CoSi2(111) (Si-terminated)/WC-type TaN(0001) (N-terminated) CSL interface with Mg in place of Co, area per solute 0.86 nm², supercell with 7:12 surface cells, rotation angle 10.9°, in-plane strains in TaN of -2.2% and -2.2% | GGA-PBEsol (remark: the same calculation in r2SCAN missed its lab check; an idealized interface, with no sites tried inside the TaN; may depend strongly on the coverage; a lower structure may exist; the clean interface may be only metastable; the conductor would break within itself first; the fracture surfaces are metastable) | Rice-Wang embrittlement energy per solute atom, signed negative for embrittlers and positive for cohesion enhancers, solute ending up on the TaN fracture surface: -1.03 eV
amorphous Al2O3 surface with OH at an areal density of 7.2 nm⁻², C atom (bonded to 2 H, N and C) of intact adsorbed (3-aminopropyl)triethoxysilane, adsorption density 0.45 nm⁻² | HSE06 ΔSCF on r²SCAN+rVV10 geometries (remark: not checked against measurements; one small patch, and a learned potential made the glass; the surface is metastable, as it has a lower form) | core-level C 1s binding-energy shift (relative to C bonded to 2 H, N and C in gaseous APTES): 0.33 eV
protonolysis reaction SiHCl3(g) + CH3CH2OH(g) → SiHCl2OCH2CH3(g) + HCl(g) | r²SCAN-D4//ωB97X-D3(BJ) | enthalpy of reaction at 298 K: -27.4 kJ/mol
amorphous InGaO_x (In/Ga = 1/5), O atom (bonded to 1 In and 2 Ga; 2.89 Å from the defect) at an O vacancy holding one H (charge -1; as H on metal; the missing O was bonded to 3 Ga; nearest metals Ga at 1.8 Å, Ga at 1.8 Å, Ga at 2.0 Å, Ga at 3.3 Å and Ga at 3.6 Å) | r²SCAN (remark: not checked against measurements; a learned potential made the glass; metals trap two of the electrons, and in HSE06 such forms are almost never as stable as charge +1; without the cell's charged background, about 0.2 eV higher per unit of positive charge; with the core hole its sign may differ) | initial-state contribution to the O 1s binding energy shift from the average over O atoms in the defect-free film: -0.18 eV | defect-induced initial-state shift in the O 1s binding energy of the same atom: -0.19 eV
amorphous oxide with a metal composition of In:Ga:Zn = 3:2:1, O atom (neighbours Ga at 1.88 Å (which has 4 O), Ga at 2.02 Å (5 O), In at 2.28 Å (6 O), In at 2.49 Å (6 O)), pristine, quenched model 3, 1 eV broadening, energies calibrated against the measured ZnO peak | r²SCAN with half a core hole (remark: not checked against measurements; a learned potential made the glass) | O K-edge absorption cross section at the 1st of 4 peaks: 1.44 Mb | O K-edge XAS peak cross-section (peak 2 of 4): 1.04 Mb | O K-edge XANES peak cross-section (peak 3 of 4): 0.78 Mb | maximum cross-section of the 4th of 4 peaks in the O K-edge absorption spectrum: 0.80 Mb
single Ag adatom on bare rutile TiO2(110) | HSE06+D3(BJ)//r²SCAN+rVV10 (remark: the same calculation in r2SCAN+rVV10 missed its lab check on metal adatoms; the program warned about an electronic state; may depend on the cell and k-mesh; depends on the slab's thickness) | E_b of the adatom relative to the free atom (negative = bound): -0.706 eV
reaction Al(N(CH3)2)2(Cp)* → Al(N(CH3)2)2* + (Cp)* on Al/Cu-terminated η2-CuAl(001) (axes b < c < a) | harmonic transition-state theory on RPBE//rev-vdW-DF2 (remark: an adsorbate's ring lies on the surface, and has nearly left its metal; the barrier may be too low, as DFT didn't follow the whole path) | log10 k_fwd (s⁻¹) at 200 °C: 9.4 | log10 k_fwd (s⁻¹) at 300 °C: 10.3 | log10 k_fwd (s⁻¹) at 400 °C: 11.0
an extra Ir atom in amorphous La2O3, mean over cells' lowest sites | DD-PBE0 on r²SCAN geometries (remark: not checked against measurements; a learned potential made the glass; charge or spin leaves the guest in some cells; an electronic state is unsure) | transition level ε(0/1−) measured from the VBM: 3.63 eV
bare Mo(110), F atom (in C2H6FSi; bonded to Si, and to Mo of the surface) of reacted SiMe3F (split into C2H6FSi (on Mo) and CH3 (on Mo)), coverage 0.89 per nm² | RPBE ΔSCF on r²SCAN+rVV10 geometries (remark: its lab check passed, but had no case like this; other products may be lower) | F 1s binding energy (referenced to the Fermi level, calibrated to one measured line): 685.44 eV
cubic yttrium oxide, germanium at the yttrium position, at the Y site with 6 O neighbors (average distance 2.28 Å), spin moment 1 μB in the -2 charge state and 0 μB in the -3 charge state | HISS | configuration-coordinate difference ΔQ between the q = -2 and q = -3 equilibrium geometries: 2.13 amu^½ Å | maximum ionic displacement between the -2 and -3 charge states: 0.12 angstrom
interstitial H in amorphous In2O3, 180-atom sample no. 4 | HSE06 (relaxed in HSE06) + transition-state theory with r²SCAN prefactors (remark: a learned potential made the glass; the activation energy is too high, to judge by measurements) | log₁₀(D₀ / cm² s⁻¹) for charge state +1, 100–400 °C: -1.0
Hf0.5Zr0.5O2:(Y,V) in the polar Pca2₁ phase, on 9.38% and 9.38% of cation sites respectively, zero pressure, single Hf13Zr13Y3V3O64 SQS realization, uniform (no nucleation or domain walls) switching through the tetragonal phase | r²SCAN (remark: the same calculation in r2SCAN+rVV10 missed its lab check; the polar phase is strongly distorted; real films switch at far lower fields) | intrinsic E_c from the steepest slope of the path (forward): 18.0 MV/cm | intrinsic E_c from the steepest slope of the path (backward): 12.7 MV/cm
reaction Ru(acac)3(g) + 11/6 Al(CH3)3(g) → Ru(s) + 11/6 Al(acac)(CH3)2(g) + 2/3 CH3CHO(g) + 11/4 C2H4(g) + 5/6 CO2(g), acac: acetylacetonate | r²SCAN+rVV10//rev-vdW-DF2 (remark: this method missed its lab check, putting depositions too far uphill) | ZPE-uncorrected reaction energy (electronic energies only): -2.02 eV | reaction free energy at 200 °C with each gas at 1 bar: -4.42 eV | reaction free energy at 300 °C with each gas at 1 bar: -4.88 eV | reaction free energy at 400 °C with each gas at 1 bar: -5.34 eV
wurtzite AlN with Be on 4.17% of the cation sites and Sn on 4.17% of the cation sites, stress-free, one quasi-random Al44Be2Sn2N48 cell, uniform polarization reversal through the layered hexagonal structure | r²SCAN+rVV10 | anion switching displacement relative to the cations (mean): 1.183 angstrom | average effective charge carried by an anion during switching: -2.97 e
zinc blende GaN with Nd on 25% of the cation sites, stress-free, one quasi-random Ga36Nd12N48 cell | HSE06 on r²SCAN+rVV10 geometries (remark: not checked against measurements; 4f levels left out) | valence-band-edge shift from the wurtzite phase, referenced to the anions: -0.01 eV | ΔCBM vs. wurtzite, anion alignment: -0.10 eV
amorphous SiO2 surface with 4.1 fluorine atoms per square nanometer, etch step (*O)3SiF + ClF3(g) → (*O)2SiF2 + *OClF2 (ClF3 breaking the Si-O back bond), central Si with r(Si–F) = 1.56 Å and r(Si–O) = 1.61, 1.62, 1.64 Å before reaction, scissile bond 1.64 Å, A_cell = 1.45 nm² | RPBE//r²SCAN+rVV10 (remark: not checked against measurements; one patch of a glass that a learned potential made; one site of one small amorphous model; the surface is metastable, as it has a lower form) | adsorption energy of the pre-reaction complex (negative if exothermic): 0.44 eV | energy change on forming the product from the separated reactants: -0.65 eV | ΔE_rxn (separated reactants → product, best site found): -1.25 eV